First-principles data

the reactant complex of the gas-phase ligand exchange AlH(CH3)2 + SiH2Cl2 → Al(CH3)2Cl + SiH3Cl, singlet; PW6B95-D3(BJ)//ωB97X-D3(BJ) (remark: not checked against measurements); enthalpy at 298 K relative to the separated reactants -34.4 kJ/mol
a-Al2O3 slab with 7.2 surface OH per nm², inhibitor layer of ethanol (bound by EtOH + OH* → C2H5O* + H2O), 1.11 nm² supercell; HSE06-D3(BJ)//r2SCAN+rVV10 (remark: r2SCAN+rVV10 missed its lab check on layers' densities and losses; one patch of a glass that a learned potential made; the slab has a lower form); saturation coverage (until sites run out or further molecules gain over 0.6 eV less than the first) 5.4 molecules per nm²
isolated neutral Ni–Mo diatomic system, lowest unrestricted SCF solution located; scalar-relativistic r2SCAN; net number of unpaired spins (0.25 Å apart) 2; net number of unpaired spins (0.3 Å apart) 0.00; net number of unpaired spins (0.35 Å apart) 2; net number of unpaired spins (0.4 Å apart) 2; net number of unpaired spins (0.45 Å apart) 2; net number of unpaired spins (0.5 Å apart) 2
amorphous Si3N4 surface with 4.3 NH2 and 4.3 NH groups per nm², C atom (in C7H6O; bonded to 3 C) of reacted benzaldehyde (inserted into a surface Si-N bond), at a coverage of 0.86/nm²; r2SCAN on r2SCAN+rVV10 geometries (remark: one small patch, and a learned potential made the glass; the surface is metastable, as it has a lower form; other products may be lower); Bader charge of C (ground state) 0.00 e; Bader charge of C (with the core hole, counting its charge) -1.21 e; adsorbate's gain of Bader electrons with the core hole (which overstates the charge transfer) 0.19
aq. H2O2 oxidation of Ge(SiH3)(OH)2-SiH3 (Ge-Si bond, SiGe cluster model), 1 further explicit water, etchant at 1 mol/L, multistep oxidation; ωB97M-V/C-PCM//B3LYP-D4 (remark: this method missed its lab check; ωB97M-V's barriers for Ge and SiGe are far above those from measured etch rates); Gibbs energy barrier at 25 °C (largest rise from the reactants or any minimum reached first) 97.6 kJ/mol; log10 of the Eyring rate per bond in s⁻¹ (25 °C, 1 mol/L of etchant) -4.3
Mo(110) with an adatom, reaction Mo(acac)2* + Hacac(g) → Mo(acac)3* + 0.5 H2(g) at the added Mo atom (originally bonded to 4 Mo), 1.75 nm² cell; rev-vdW-DF2//r2SCAN+rVV10 (remark: not checked against measurements; a state may be metastable); reaction energy of the ligand's uptake -1.89 eV
Si (silicon) (space group Fd-3m, #227), ordered substitutional alloy with B occupying 1/8 of the Si sites, Si7B (P-43m), uncharged cell, pure shear stress on (111) along [11-2], other stresses zero; RPBE (remark: not checked against measurements; earlier instabilities weren't tested); ideal shear strength (first peak of the true stress) 8.26 GPa; engineering shear strain at the peak stress 31.5 %; change in the ideal shear strength from the pure host's 5.8 %
non-crystalline In–Ga–Zn oxide with [In]:[Ga]:[Zn] = 2:3:1, O atom (bonded to 2 In and 2 Zn at 1.97 to 2.09 Å), pristine, quenched model 1; r2SCAN with semicore states (remark: such values missed their lab check; a learned potential made the glass); quadrupole coupling C_Q of ¹⁷O 2.70 MHz
aqueous cleavage of the Hf-O bond of Hf(OH)3-OZr(OH)3 (a cluster model of doped or mixed HfO2) by HF2⁻, 3 additional explicit water molecules, 1 M etchant, pathway in which the metal first binds the incoming group; ωB97M-V/SMD//B3LYP-D4 (remark: this method missed its lab check; includes the metal's uptake of water; the metal may hold too few waters; forms with a further bridge, which can be much lower, were left out); electronic energy of the third intermediate relative to the separated reactants (with the bond whole and a new group other than water on the metal) -223.2 kJ/mol; electronic energy of the fourth transition state relative to the separated reactants (Hf-O breaks) -166.8 kJ/mol; electronic energy of the product complex relative to the separated reactants -200.4 kJ/mol
clean (0001) surface of ruthenium, reaction Hf(NO3)4 → HfN4O12* (with its ring open) at a full inhibitor layer of butanethiol (bound by BuSH → C4H9S* + ½ H2; 5.7 per nm²), 1.57 nm² supercell, gas pressure 10 Pa; transition-state theory on r2SCAN+rVV10 (remark: not checked against measurements; an unconfirmed saddle; the adsorbed precursor is ionized, so this holds only at about one per cell; the inhibitors move aside, over an unknown barrier; with estimated vibrations); Arrhenius activation energy of the reaction from the adsorbed state (250 °C) 2.31 eV; log10 of the prefactor of the reaction from the adsorbed state in s⁻¹ (250 °C) 12.0; log10 of the rate constant of the reaction from the adsorbed state in s⁻¹ (250 °C) -10.3
low-density a-InGaZnO4 model with ρ = 5.24 g·cm⁻³, In atom (bonded to 5 O; 3.80 Å from the defect) at an O vacancy holding one H (charge +1; as H on metal; the missing O was bonded to 2 In and 1 Ga; nearest metals Ga at 1.8 Å, In at 2.3 Å, In at 2.4 Å, Ga at 3.3 Å and In at 3.4 Å); DFT (r2SCAN) (remark: not checked against measurements; a learned potential made the glass; without the cell's charged background, about 0.2 eV higher per unit of positive charge; with the core hole its sign may differ); initial-state In 1s binding-energy shift (relative to its element's mean in the defect-free film) 0.13 eV; initial-state In 1s binding-energy shift (relative to the same atom without the defect) -0.21 eV
amorphous In-Zn-O with In:Zn = 5:1, H atom (neighbours Zn at 1.77 Å (which has 3 O), In at 1.95 Å (5 O); nearest O at 2.74 and 2.82 Å; H at 1.74 Å) at an O vacancy holding two H (charge +1; as two H on metals; the missing O was bonded to 4 In and 1 Zn; nearest metals Zn at 1.9 Å, In at 2.4 Å, In at 2.6 Å, In at 2.8 Å and In at 2.8 Å); DFT (r2SCAN) (remark: a learned potential made the glass; the structure isn't a minimum in HSE06; this form is never the stable one in HSE06); isotropic ¹H hyperfine coupling 405 MHz; principal ¹H hyperfine value (smallest in size) 402 MHz; principal ¹H hyperfine value (middle in size) 403 MHz; principal ¹H hyperfine value (largest in size) 410 MHz
tetragonal P42/nmc Hf0.5Zr0.5O2 co-doped with Y on 6.25% of cation sites and F on 3.12% of anion sites, zero external stress, random alloy modelled by one Hf15Zr15Y2O62F2 SQS; DFT (LDA) (remark: the same calculation in r2SCAN+rVV10 missed its lab check); mean static permittivity (at fixed strain) 41.7; lowest principal static permittivity (at fixed strain) 20.9; middle principal static permittivity (at fixed strain) 49.3; highest principal static permittivity (at fixed strain) 54.8
zinc-blende gallium(III) arsenide (space group F-43m, #216), In_Ga defect; hybrid DFT (HSE06); distance from the In atom to its nearest neighbour, As (charge 0) 2.57 Å; displacement of the In atom from the lattice site (charge 0) 0.03 Å
gaseous Si(NMe2)2, name: bis(dimethylamido)silicon; binary-encounter-Bethe (BEB) theory on Hartree-Fock orbitals with an ωB97M-V threshold (remark: not checked against measurements); peak total electron-impact ionization cross section 18.7 Å²; electron energy at the peak of the ionization cross section 72 eV
monoclinic hafnia, Cr_Hf defect, charge -2, spin 2, about C1 symmetry, nucleus: Cr with 4 O at 1.98 to 2.13 Å, part of the defect and with the most spin; DD-PBE0 on HSE06 geometries (remark: not checked against measurements); quadrupole coupling eQVzz/h of ⁵³Cr -11.3 MHz
OH coadsorbed with EtCp on Ir(111) (EtCp preadsorbed at 1.9 nm⁻²), surface cell area 1.61 nm²; r2SCAN+rVV10//rev-vdW-DF2 (remark: the same calculation in rev-vdW-DF2 missed its lab check on clean surfaces); formation energy (against H2O(g) and H2(g)) 0.06 eV
pristine tungsten (110) substrate, Si atom (in ClSi; bonded to Cl, and to 3 W of the surface) of the adsorbed product of the step SiH2Cl2 → SiH2Cl* + Cl*, at a coverage of 0.88/nm²; r2SCAN ΔSCF on r2SCAN+rVV10 geometries (remark: not checked against measurements; the product may have lower forms); core-level Si 2p3/2 binding-energy shift (relative to Si bonded to 2 H and 2 Cl in gaseous SiH2Cl2, after adding the adsorbate-free surface's work function) -3.50 eV; initial-state part of the Si 2p3/2 shift (relative to Si bonded to 2 H and 2 Cl in gaseous SiH2Cl2, after adding the adsorbate-free surface's work function) 0.02 eV; final-state (screening) part of the Si 2p3/2 shift (relative to Si bonded to 2 H and 2 Cl in gaseous SiH2Cl2, after adding the adsorbate-free surface's work function) -3.52 eV
interstitial H atom in a stack of amorphous SiO2 between two Ru(0001) electrodes, with 1.1 excess O atoms per nm², at a depth of 3.2 Å into the electrode from interface 2, 10.5×10¹³ cm⁻²; DFT-PBEsol (remark: one site in one model; not checked against measurements); formation energy at the electrode's Fermi level (against H2 molecules) 0.08 eV
hydroxylated bixbyite In2O3(111), with 3.4 bridging OH per nm², after adsorbing 1.1 HCl per nm², 1.78 nm² cell; HSE06//r2SCAN+rVV10 (remark: a rebuilt layer, which a real surface needn't reach); shift of the vacuum level from the unmodified surface (against the potential deep in the slab) 0.73 eV
zinc-blende aluminium phosphide, H_i defect, charge +1, defect conc. 1E20 cm-3, w/o free-carrier scattering; HSE06 (partly with r2SCAN force constants) + T-matrix and Boltzmann transport (remark: the same calculation in r2SCAN missed its lab check on dopants that give free carriers; the defect's scattering is probably a little low; rough, as an atom is too loosely held to be harmonic); mean phonon-defect scattering rate (1 THz) 1.2 ns⁻¹; mean phonon-defect scattering rate (1.5 THz) 17 ns⁻¹; mean phonon-defect scattering rate (2 THz) 230 ns⁻¹; mean phonon-defect scattering rate (3 THz) 94 ns⁻¹; mean phonon-defect scattering rate (4 THz) 74 ns⁻¹; mean phonon-defect scattering rate (6 THz) 57 ns⁻¹
CCN* → C2* + N* on Rh(111); r2SCAN+rVV10//rev-vdW-DF2 (remark: not checked against measurements; the slab's lower magnetic state isn't used); reaction energy (each species adsorbed separately) -0.06 eV
gas-phase ion-pair formation e⁻ + SiMe3(iPr) → SiMe2(iPr)⁺ + CH3⁻ + e⁻; B2GP-PLYP-D3(BJ)//ωB97X-D3(BJ) (remark: not checked against measurements); thermochemical threshold energy at 0 K 9.95 eV
a-SiO2 slab with 4.1 surface OH per nm², HfCl4 adsorbed, 1.45 nm² supercell; transition-state theory on rev-vdW-DF2//r2SCAN+rVV10 (remark: not checked against measurements; one patch of a glass that a learned potential made; the slab has a lower form); Arrhenius activation energy of molecular desorption (250 °C) 0.92 eV; log10 of the rate constant of molecular desorption in s⁻¹ (150 °C) 6.4; log10 of the rate constant of molecular desorption in s⁻¹ (250 °C) 8.5; log10 of the rate constant of molecular desorption in s⁻¹ (350 °C) 9.9; log10 of the rate constant of molecular desorption in s⁻¹ (450 °C) 10.9
SrTiO3 crystallized in a perovskite lattice, (110) film clamped to the lattice of CaRuO3, space group Imm2, pseudocubic axes a ≤ b; r2SCAN+rVV10 (remark: not checked against measurements; functionals disagree on whether it's polar; omits the quantum motion that keeps real SrTiO3 non-polar); mean polar displacement of Ti along a 0.016 Å; mean polar displacement of Ti along b 0.015 Å; mean polar displacement of Ti along c 0.000 Å
the gas-phase dissociation BH(OH)⁻ → BH + OH⁻; ωB97M-V//ωB97X-D3(BJ) (remark: not checked against measurements); dissociation energy at 0 K 3.95 eV
δ-titanium mononitride, V_Ti-Pt_Ti complex, lowest-energy state along the hop path; RPBE (remark: not checked against measurements); lowest principal value of the elastic dipole (positive if it expands the crystal) 7.7 eV; middle principal value of the elastic dipole (positive if it expands the crystal) 9.7 eV; highest principal value of the elastic dipole (positive if it expands the crystal) 12.1 eV
N atom occupying the B lattice site of a freestanding h-BN single layer; rev-vdW-DF2 (remark: not checked against measurements); formation energy when neutral (from N2 gas and α-B) 6.39 eV; formation energy when neutral (B-rich) 8.94 eV; formation energy when neutral (N-rich) 3.84 eV
an O vacancy holding one H in amorphous In-Zn oxide (In:Zn = 1:5), mean over sites; DD-PBE0 (remark: a learned potential made the glass; not checked against measurements; leaves out sites that trap nothing, so probably too deep for the whole film; some of its traps are shallow in r2SCAN, and may ionise in a larger cell); transition level below conduction band (+1/-1) -0.54 eV; transition level below conduction band (+1/-1, after any downhill hop at each charge) -0.59 eV
non-crystalline In–Ga–Zn oxide with [In]:[Ga]:[Zn] = 1:1:4, O atom (bonded to 1 In and 3 Zn at 1.96 to 2.11 Å) (the lower in coupling of 2 such), pristine, quenched model 4; LAK on r2SCAN geometries (remark: such values missed their lab check; a learned potential made the glass; the sign means little, as η is near 1); quadrupole coupling C_Q of ¹⁷O -2.10 MHz
CH3CO* → CH2CO* + H* on Co(0001); RPBE//rev-vdW-DF2 (remark: not checked against measurements); reaction energy (each species adsorbed separately) 0.35 eV
decomposition of chemisorbed or physisorbed AlH(CH3)F to surface-bound AlH(CH3) and F on Al/Ir-terminated IrAl(110); harmonic transition-state theory on RPBE//rev-vdW-DF2 (remark: the saddle has no imaginary mode on a rigid slab); log10 of the reaction probability per collision from the gas (300 °C) 0.0